Within scalar-relativistic r²SCAN, an isolated O⁰–Te⁰ atom pair (lowest electronic state found, relative to the separated-atom limit) (remark: not checked against measurements) is found to have a V(r = 1.1 Å) of 39.48 eV, a V(r = 1.2 Å) of 21.04 eV, a V(r = 1.3 Å) of 9.711 eV, a V(r = 1.4 Å) of 2.944 eV, a V(r = 1.5 Å) of -0.946 eV and a V(r = 1.6 Å) of -3.046 eV.
Within r²SCAN, Pca2₁ Hf0.5Zr0.5O2 with 3.12% Ca on cation sites, compensated by vacancies on 1.56% of O sites (-1% biaxially strained (111) film, disorder represented by a single Zr16Hf15CaO63 SQS, concerted polarization flip via Pbcm as the oxygens pass between cations from one side of their plane to the other) (remark: the same calculation in r2SCAN+rVV10 missed its lab check; real films switch at far lower fields) is found to have an Ec (intrinsic, max. path slope, forward) of 17.3 MV/cm and an intrinsic switching field from the maximum slope of the energy path, backward of 17.5 MV/cm.
Within r²SCAN-D4//ωB97X-D3(BJ), the gas-phase dissociative electron attachment e⁻ + cyclopentanone → C5H7O⁻ (SMILES O=C1[CH]CCC1) + H (remark: not checked against measurements) is found to have a minimum energy thermochemically required for the reaction at 0 K of 2.20 eV.
Within RPBE//rev-vdW-DF2, the reaction Ru(dmbd)(CO)* → Ru(dmbd)* + CO* on Ru/Si-terminated CsCl-type RuSi(110) (dmbd: 2,3-dimethylbutadiene) is found to have an energy barrier for the surface reaction from the adsorbed initial state of 0.70 eV.